Calculated properties

* O3 Rh1 Sr1 (I4/mcm): DFT-r2SCAN magnetisation 0.20 T, spin polarisation at Fermi level -94 %